{"compound": "single Ni adatom on a WSe2 monolayer", "method": "r2SCAN+rVV10", "nearest Se neighbor distance in the transition-state geometry of the most favorable hop [Å]": 2.13, "transition-state height above the clean surface's topmost atom, for the lowest-barrier hop [Å]": 1.09, "Bader charge in the transition state (TS) of the easiest hop [e]": 0.25, "size of the adatom's Hirshfeld spin moment at the activated state of the easiest hop [μ_B]": 0.00}